DFT results

transition-state theory on optB88-vdW//r²SCAN+rVV10 predicts that the reaction C6H13S* → C6H13* + S* at a full inhibitor layer of hexanethiol (bound by HexSH → C6H13S* + ½ H2; 5.7 per nm²) on clean (0001) surface of ruthenium (cell footprint 1.57 nm²) (remark: r2SCAN+rVV10 missed its lab check on layers' densities and losses; the loss may only thin the layer; the product can fall back, so it assumes a further step that takes 1 s; the products may lie far above their lowest places) has a log10 of the net rate per site in s⁻¹, ignoring competing reactions (150 °C) of -3.6, a log10 of the net rate per site in s⁻¹, ignoring competing reactions (250 °C) of -2.9, a log10 of the net rate per site in s⁻¹, ignoring competing reactions (350 °C) of -2.4 and a log10 of the net rate per site in s⁻¹, ignoring competing reactions (450 °C) of -2.1. transition-state theory on r²SCAN+rVV10 gives the reaction O-H* + HfI4 → O-HfI3* + HI at a full inhibitor layer of bis(dimethylamino)dimethylsilane (bound by SiMe2(NMe2)2 + H* → SiC4H12N* + C2H7N; 1.7 per nm²), less one molecule per cell, on non-crystalline HfO2 with 6.7 surface OH groups per square nanometer (in-plane cell area 1.19 nm², pressure of the gas 10 Pa) (remark: not checked against measurements; from a constrained structure, not a true saddle; one patch of a glass that a learned potential made; other bonds change too; the top may be a constrained point on the way into the layer; with estimated vibrations) a log10 of the net rate per site in s⁻¹, ignoring competing reactions (150 °C) of 4.0, a log10 of the net rate per site in s⁻¹, ignoring competing reactions (250 °C) of 3.9 and a log10 of the net rate per site in s⁻¹, ignoring competing reactions (350 °C) of 3.9. transition-state theory on HSE06-D3(BJ)//r²SCAN+rVV10 predicts that the reaction O-H* + Ru(EtCp)2 → O-Ru(EtCp)* + EtCpH (Ru(EtCp)2 = bis(ethylcyclopentadienyl)ruthenium) at a full inhibitor layer of butylphosphonic acid (bound by BuPO3H2 + OH* → PC4H10O3* + H2O; 5.4 per nm²), less one molecule per cell, on non-crystalline Al2O3 with 7.2 surface OH groups per square nanometer (in-plane cell area 1.11 nm², pressure of the gas 10 Pa) (remark: not checked against measurements; a structure isn't fully relaxed; from a constrained structure, not a true saddle; one patch of a glass that a learned potential made; the final products' energy is unknown; the reference layer relaxed to a lower form; the slab has a lower form; with estimated vibrations) has a log10 of the net rate per site in s⁻¹, ignoring competing reactions (150 °C) of -70.8, a log10 of the net rate per site in s⁻¹, ignoring competing reactions (250 °C) of -57.7 and a log10 of the net rate per site in s⁻¹, ignoring competing reactions (350 °C) of -48.9. transition-state theory on rev-vdW-DF2//r²SCAN+rVV10 gives the reaction O-H* + Ru(PhEt)(Et-chd) → O-Ru(PhEt)(Et-chd·H)* (Ru(PhEt)(Et-chd) = (1-ethyl-1,4-cyclohexadiene)(ethylbenzene)ruthenium) on non-crystalline TiO2 with 4.1 surface OH groups per square nanometer (in-plane cell area 1.46 nm², pressure of the gas 10 Pa) (remark: this method missed its lab check on sticking probabilities; a higher saddle may lie on the way; a lower path may exist; crowded by its periodic images; one patch of a glass that a learned potential made; the product can fall back, so it assumes a further step that takes 1 s; the saddle covers only part of the step) a log10 of the net rate per site in s⁻¹, ignoring competing reactions (150 °C) of -1.9, a log10 of the net rate per site in s⁻¹, ignoring competing reactions (250 °C) of -4.6, a log10 of the net rate per site in s⁻¹, ignoring competing reactions (350 °C) of -6.5 and a log10 of the net rate per site in s⁻¹, ignoring competing reactions (450 °C) of -7.8. transition-state theory on HSE06-D3(BJ)//r²SCAN+rVV10 gives the reaction O-H* + Ru(EtCp)(dmpd) → O-Ru(dmpd)* + EtCpH (Ru(EtCp)(dmpd) = (2,4-dimethylpentadienyl)(ethylcyclopentadienyl)ruthenium) on OH- and NH-terminated β-Si3N4(0001) (6.0 OH/nm², 6.0 NH/nm²) (in-plane cell area 1.50 nm², pressure of the gas 10 Pa) (remark: r2SCAN+rVV10 missed its lab check on sticking probabilities; the slab has a lower form; with estimated vibrations) a log10 of the net rate per site in s⁻¹, ignoring competing reactions (150 °C) of -17.5, a log10 of the net rate per site in s⁻¹, ignoring competing reactions (250 °C) of -14.1, a log10 of the net rate per site in s⁻¹, ignoring competing reactions (350 °C) of -11.9 and a log10 of the net rate per site in s⁻¹, ignoring competing reactions (450 °C) of -10.2. transition-state theory on rev-vdW-DF2//r²SCAN+rVV10 gives the reaction MoCp2H2 → MoH(C5H5)2* + H* (MoCp2H2 = bis(cyclopentadienyl)dihydridomolybdenum) at a full inhibitor layer of bis(dimethylamino)dimethylsilane (bound by SiMe2(NMe2)2 → SiC4H12N* + C2H6N*; 1.3 per nm²) on clean (110) surface of tungsten (in-plane cell area 1.48 nm², pressure of the gas 10 Pa) (remark: not checked against measurements; assumes that the H is carried off; from a constrained structure, not a true saddle; the inhibitors move aside, over an unknown barrier; the top may be a constrained point on the way into the layer; with estimated vibrations) a log10 of the net rate per site in s⁻¹, ignoring competing reactions (150 °C) of -19.2, a log10 of the net rate per site in s⁻¹, ignoring competing reactions (250 °C) of -15.7 and a log10 of the net rate per site in s⁻¹, ignoring competing reactions (350 °C) of -13.3. transition-state theory on optB88-vdW//r²SCAN+rVV10 gives the reaction Ru(C6H6)(chd) → C12H13Ru* + H* (by C-H scission; Ru(C6H6)(chd) = (benzene)(1,3-cyclohexadiene)ruthenium) on amorphous WO3 with 4.1 OH per nm² (a model of tungsten's native oxide) (1.46 nm² cell, gas at 10 Pa) (remark: r2SCAN+rVV10 missed its lab check on sticking probabilities; a lower path may exist; one patch of a glass that a learned potential made; the product can fall back, so it assumes a further step that takes 1 s; with estimated vibrations) a log10 of the net rate per site in s⁻¹, ignoring competing reactions (150 °C) of -15.4, a log10 of the net rate per site in s⁻¹, ignoring competing reactions (250 °C) of -15.4, a log10 of the net rate per site in s⁻¹, ignoring competing reactions (350 °C) of -15.4 and a log10 of the net rate per site in s⁻¹, ignoring competing reactions (450 °C) of -15.4. transition-state theory on rev-vdW-DF2//r²SCAN+rVV10 predicts that the reaction O-H* + Ru(EtCp)2 → O-Ru(EtCp)* + EtCpH (Ru(EtCp)2 = bis(ethylcyclopentadienyl)ruthenium) at a full inhibitor layer of trimethoxy(propyl)silane (bound by Si(nPr)(OMe)3 + H* → SiC5H13O2* + CH4O; 1.6 per nm²), less one molecule per cell, on non-crystalline Ta2O5 with 4.7 surface OH groups per square nanometer (in-plane cell area 1.27 nm², pressure of the gas 10 Pa) (remark: not checked against measurements; from a constrained structure, not a true saddle; one patch of a glass that a learned potential made; the product can fall back, so it assumes a further step that takes 1 s; the slab has a lower form; with estimated vibrations) has a log10 of the net rate per site in s⁻¹, ignoring competing reactions (150 °C) of -12.6, a log10 of the net rate per site in s⁻¹, ignoring competing reactions (250 °C) of -11.7 and a log10 of the net rate per site in s⁻¹, ignoring competing reactions (350 °C) of -9.2.